Computed values

Sc3Ag2In intermetallic [P4/mmm, #123] by DFT-HSE06 (remark: doubtful: it includes the strain energy of another functional's geometry) -> energy of formation -0.37 eV/atom
CoAl8 intermetallic [I4/mmm, #139] by DFT-HSE06 -> energy of formation -0.01 eV/atom
GeBi2S2Te2 [Pmm2, #25] by optB86b-vdW (remark: doubtful: it includes the strain energy of another functional's geometry) -> energy of formation -0.18 eV/atom
cobalt platinum ruthenium silicide CoPtRu2Si5 [P3m1, #156] by DFT-PBEsol (remark: doubtful: it relaxed to a cell whose proportions differ from the given one's by over 8%) -> energy of formation -0.36 eV/atom
barium tungsten nitride BaWN3 [C2/m, #12] by LAK (remark: doubtful: it includes the strain energy of another functional's geometry) -> energy of formation -0.81 eV/atom
lead niobium sulfide PbNb2S6 [P-31m, #162] by SevenNet-l3i5 (machine-learned potential) -> energy of formation -0.75 eV/atom
IrPt intermetallic [R-3m, #166] by rev-vdW-DF2 (remark: doubtful: it includes the strain energy of another functional's geometry) -> energy of formation 0.09 eV/atom
barium lanthanum aluminum oxide BaLaAlO4 [I4mm, #107] by DFT-PBEsol -> energy of formation -3.20 eV/atom
Ti4MnPd3 [P4/mmm] by PET-OMat-S (machine-learned potential) -> energy of formation -0.51 eV/atom
ordered Mg0.4Hg0.6S0.2Se0.8 [R3m, #160] by DFT-r2SCAN -> energy of formation -0.73 eV/atom
Cs2HfClBr5 [I4mm, #107] by DFT-HSE06 -> energy of formation -1.95 eV/atom
GeSi7C2 [Cm] by DFT-HSE06 (remark: doubtful: it includes the strain energy of another functional's geometry) -> energy of formation 0.25 eV/atom
CuCoP2O7 [C2, #5] by DFT-PBEsol -> energy of formation -1.69 eV/atom
Zr2HgSn [P4/mmm] by DFT-PBEsol -> energy of formation -0.41 eV/atom
FePd8Cu2 [C2/m] by DFT-HSE06 (remark: doubtful: it includes the strain energy of another functional's geometry) -> energy of formation -0.22 eV/atom
MgPt8 intermetallic [I4/mmm, #139] by SCAN+rVV10 (remark: doubtful: it includes the strain energy of another functional's geometry) -> energy of formation -0.32 eV/atom